First-principles data

We ran DFT-r2SCAN on orthorhombic Ge8 Hf1 Ti2 Zr1 (Pmm2, No. 25) and found that its longest Ti–neighbour distance in the first coordination sphere is 3.004 Å. When tetragonal P2 Pb1 Si1 (I$\bar{4}$2d, No. 122) is calculated with MS1, the formation energy per atom is 0.02 eV per atom. We ran QSGW on orthorhombic O3 Pb1 Zr1 (Amm2, No. 38) and found that its calculated band gap is 4.38 eV. When orthorhombic La4 Ni1 O8 (Cmmm, No. 65) (under uniaxial strain of +1% in the [001] direction) is calculated with DFT-r2SCAN, the V/N is 13.8 Å^3/atom. When monoclinic C$_{18}$H$_{14}$N$_2$S$_4$ (P2$_1$/c, No. 14) (under biaxial strain of -0.5% in the (100) plane) is calculated with r²SCAN+D3(BJ), the longest S–neighbour distance in the first coordination sphere is 1.742 Å. When rhombohedral As2 Pt1 Rb4 (R$\bar{3}$m, No. 166) (at 6 gigapascals) is calculated with DFT-HSE06, the calculated band gap is 0.00 eV. When triclinic C$_6$H$_4$F$_4$Cl$_2$N$_2$ (P$\bar{1}$, No. 2) is calculated with HSE06+D3, the calculated band gap is 4.63 eV. When Ruddlesden-Popper Sr2SnO4 (I4/mmm) (at 3 GPa) is calculated with DFT-PBEsol, the electron band mass is 0.35 m_0.